We ran HSE06 on a neutral tellurium vacancy (site 3 of 3) in Cd2MgTe3 (P21) (24-atom cell) and found that its calculated largest energy gap near the Fermi level is 1.894 eV and its calculated occupied-unoccupied gap is 1.894 eV.

When a sulfur dopant on an iodine site in KRbBrI (P4/mmm) (1 in 8) is calculated with LDA, the net μ_spin per cell is 1 μB and the maximum site-projected spin moment is 0.824 μB.

We ran r2SCAN+D3(BJ)-ATM on Al2VO5 (Cmcm) (remark: doubtful: it includes the strain energy of another functional's geometry) and found that its enthalpy of formation is -3.03 eV per atom.

When the Ga5Mn2Ti (1 0 0) surface (I4/mmm) (9.5 Å film) is calculated with HSE06, the calculated bandgap energy is 0.00 eV.